Simulation summary

At the r2SCAN+rVV10 level, tricarbonyl(trimethylenemethane)ruthenium adsorbed on a full inhibitor layer of imidazole (bound by imidazole → C3H3N2* + ½ H2; 4.4 per nm²) on clean (0001) surface of ruthenium (1.57 nm² supercell) shows a shortest H–N distance between the molecule and an inhibitor (H in the molecule, N in the inhibitor) of 2.53 Å, a z(Ru, precursor) − z(top heavy atom, undisturbed layer) of 2.2 Å and a Bader charge of the adsorbate of -0.01 e.